DFT results

* InGaZnO4 with an amorphous structure, O atom (neighbours Ga at 1.81 Å (which has 4 O), Zn at 1.94 Å (4 O), Zn at 2.01 Å (3 O), Zn at 2.46 Å (5 O); 2.49 Å from the defect) at interstitial H (charge -1; as H on metal; nearest metals Zn at 1.7 Å, Zn at 1.8 Å, Ga at 3.0 Å, Ga at 3.0 Å and Zn at 3.2 Å): r2SCAN ΔSCF (remark: not checked against measurements; a learned potential made the glass; usually not the lowest form at this charge; without the cell's charged background, about 0.2 eV higher per unit of positive charge) XPS chemical shift ΔEb of the O 1s level relative to its mean in the defect-free film -0.53 eV